{"compound": "Sr2TiNbO6", "space_group": "P4/mmm", "method": "DFT (LDA)", "formation energy [eV atom⁻¹]": -3.64}
{"compound": "NbWReS6", "system": "sheet", "method": "PET-OMAD-S (machine-learned potential)", "formation energy [eV atom⁻¹]": -0.89}